Simulation summary

Compound & System & Theory & Remark & Ground-state Bader charge of Hf [e] & Q$_{Bader}$ of Hf (final state, incl. core-hole charge) [e] \\
\hline
fluorinated monoclinic HfO$_{2}$($\bar{1}$11) with a surface F density of 18.3 × 10¹⁴ cm⁻² & surface Hf atom (bonded to 4 F and 4 O; 2.2 Å below the adsorbate-free surface's top heavy atom) beside intact adsorbed trisilylamine, at a coverage of 0.76/nm² & r²SCAN on r²SCAN+rVV10 geometries & the surface is metastable, as it has a lower form; a bond of the surface opens & 2.73 & 2.92 \\